First-principles data

Crystal, Method, Remark, 0 K thermochemical threshold energy [eV]
gas-phase dissociative electron attachment e⁻ + SnH(OMe)3 → SnH(OMe)2 + OCH3⁻, CCSD(T)//ωB97X-D3(BJ), not checked against measurements, 1.88